Calculated properties

[r2SCAN+D3(BJ)] Al₄HfTiO₁₀ in Amm2: static relative permittivity = 18.2
[DFT (PBEsol)] Be2Mg3Se5 in R3m: static relative permittivity = 8.1
[r2SCAN meta-GGA] CuPbAsO4 in P-1: static relative permittivity = 12.9
[r2SCAN meta-GGA] NaSrInF6 in P312: static relative permittivity = 6.4
[r2SCAN meta-GGA] Na₂LiSbS₄ in P4̄2m: static relative permittivity = 3.5
[DFT-LDA] CsCl-type KH in Pm3̄m, +1.2% (001) biaxial strain: static relative permittivity = 10.0
[DFT (PBEsol)] β-TaNO in P2₁/c: static relative permittivity = 26.2
[r2SCAN meta-GGA] AgNa2LaI6 in R3: static relative permittivity = 9.9
[r2SCAN meta-GGA] Be₂HgZnS₄ in R3m: static relative permittivity = 11.4
[DFT (PBEsol)] K₃NbSeTe₃ in R3m (remark: doubtful): static relative permittivity = 9.9
[DFT (PBEsol)] ScBa₂TaO₆ in Amm2 (remark: doubtful): static relative permittivity = 97.2
[r2SCAN+D3(BJ)] Sr₂Ag₂AsPO₈ in Amm2: static relative permittivity = 10.6